Simulation summary

## Pd3Nb2Se8 (space group Pbam), at 1.5 GPa
GGA-PBEsol results
first-shell Pd bond distance (max.): 2.521 Å
relative change in volume ΔV/V0: -5.060 %

## orthorhombic Ba2PdO3 (space group Immm), (001)-plane biaxial strain: -1.5%
r²SCAN results
first-shell Pd bond distance (max.): 2.067 Å
strain along the (001) plane normal: 0.924 %

## orthorhombic LiAg3Pd2H4 (space group Amm2), under uniaxial strain of +2% in the [100] direction
r²SCAN results
first-shell Pd bond distance (max.): 1.700 Å

## orthorhombic PdPBr (space group P212121), (100)-plane biaxial strain: -1%
GGA-PBE results
first-shell Pd bond distance (max.): 2.631 Å
strain along the (100) plane normal: 0.621 %

## monoclinic Pd2AuAg (space group C2/m), under an applied pressure of 5 GPa
GGA-PBE results
first-shell Pd bond distance (max.): 2.832 Å
relative change in volume ΔV/V0: -3.198 %

## cementite-type Pd3P
r²SCAN results
first-shell Pd bond distance (max.): 2.601 Å

## orthorhombic Fe3PtPd4Ni4 (space group Pmm2)
GGA-PBE results
first-shell Pd bond distance (max.): 2.786 Å

## monoclinic PdNiSi2 (space group P21/m), (001)-plane biaxial strain: +1%
GGA-PBE results
first-shell Pd bond distance (max.): 2.868 Å
strain along the (001) plane normal: -1.014 %

## PdAuSn8 (space group C222), +2% biaxial strain in the (001) plane
GGA-PBEsol results
first-shell Pd bond distance (max.): 2.810 Å
strain along the (001) plane normal: -1.723 %

## orthorhombic Pt3PdZn4 (space group Pmm2), (001)-plane biaxial strain: +1.5%
GGA-PBEsol results
first-shell Pd bond distance (max.): 2.791 Å
strain along the (001) plane normal: -2.158 %

## monoclinic ordered PdNiSi0.5Ge1.5 (space group Pm), (001)-plane biaxial strain: +2%
GGA-PBEsol results
first-shell Pd bond distance (max.): 2.940 Å
strain along the (001) plane normal: -2.267 %

## orthorhombic CoPtPdNi (space group Cmmm)
GGA-PBE results
first-shell Pd bond distance (max.): 2.806 Å